Compound	Space group	System	Functional	Remark	Result
CoNiAl	I41md, #109	-	MACE-MPA-0 (machine-learned potential)	-	VRH shear modulus G 60.05 GPa; polycrystalline Young's modulus (Hill) 159.6 GPa; c11 187.1 GPa; c12 139.2 GPa; c13 137.5 GPa; c33 195.5 GPa
InGa2Sn	P4/nmm, #129	-	DFT-HSE06	doubtful: it includes the strain energy of another functional's geometry	E_f 0.1 eV/atom
Sr3LiIn2	P2/m, #10	-	DFT-PBEsol	-	mean density of states in a window of roughly ±0.4 eV centred on E_F 0.726 states/eV per atom; VRH shear modulus G 16.03 GPa; polycrystalline Young's modulus (Hill) 39.51 GPa; Poisson's ratio ν_H in the Hill approximation 0.232; aggregate compressional wave velocity V_P 3.303 km s⁻¹; S-wave velocity of the polycrystalline material 1.951 km s⁻¹
ordered InSe0.5S0.5	Pmn21, #31	(100) facet, 10.1 Å thin film	DFT-HSE06	-	mean NN distance 2.518 Å; slab thickness between the outermost nuclei 8.699 Å; minimum interatomic distance 2.361 Å
TiV2Mo	F-43m	(110) surface, 6.5 Å film	DFT-r2SCAN	-	workfunction 4.7 eV
CsF2	-	thin (001)-oriented layer, ≈11-Å-thick layer	DFT-r2SCAN	-	workfunction 7.2 eV
MgSc2Co	P4/mmm, #123	(110) facet, 8.8 Å thin film	DFT-PBEsol	-	magnetic moment 0.0 μB/atom
Zr4GaSb	P4/mcc, #124	Hg(Ga), 1/4 substitution	PET-OMAD-S (machine-learned potential)	-	energy of substitution 1.2 eV